Computed values

Formula & Symmetry & Case & Functional & Remark & Result \\
\hline
Zr2PtS6 & P-3m1 & - & LDA & doubtful: it includes the strain energy of another functional's geometry & heat of formation -1.30 eV/atom \\
KIBr2 & P6_3/mmc & - & HISS & without LO-TO splitting & maximum zone-center phonon frequency (no LO-TO splitting) 211 cm^-1 \\
ZnGa3Ge4 & Imm2 & - & PET-OMAD-S (machine-learned potential) & doubtful: it relaxed to a cell whose proportions differ from the given one's by over 8% & GH 5.70 GPa; Young's modulus (Voigt–Reuss–Hill average) 16.59 GPa; Hill-averaged Poisson ratio 0.455; longitudinal sound speed in the polycrystalline material 3.244 km s⁻¹; transverse sound velocity vt of the polycrystalline aggregate 0.935 km s⁻¹; Debye temperature (elastic) 121.2 K \\
Ga2Al5As2Sb5 & R3m & - & Hartree-Fock & without LO-TO splitting & maximum zone-center phonon frequency (no LO-TO splitting) 384 cm^-1 \\
MoCu2 & I4/mmm & - & GGA-PBEsol & - & compression modulus 205 GPa \\
CaMo2O5 & P2_1/m & +3% (100) biaxial strain, out-of-plane dimension fixed & LDA & - & density of states N(E) averaged over approximately EF ± 0.4 eV 0.452 states/eV per atom \\
2H beta-CuCNS & - & strained +1.8% in shear between [0001] and [1-100] & GGA-PBEsol & - & E_strained − E_unstrained 0.157 meV atom⁻¹; shear stress component 0.168 GPa \\
ordered Si0.4375Ge0.5625 & P3m1 & +2.4% axial strain along [0001] at fixed cross-section & r²SCAN+SOC & - & E_strained − E_unstrained 7.430 meV atom⁻¹; uniaxial stress σ (positive in tension) 4.507 GPa \\
TaTiMo10 & P-1 & - & HSE06 & - & atomic volume 15.6 Å^3/atom \\
Fr2Li3Cl5 & C2/m & - & HSE06 & - & atomic volume 28.2 Å^3/atom \\
ZrPtPd2 & P4/mmm & - & PET-OMAD-S (machine-learned potential) & without LO-TO splitting & maximum zone-center phonon frequency (no LO-TO splitting) 188 cm^-1 \\
Sc6O & P-31m & - & r²SCAN & - & heat of formation -0.91 eV/atom \\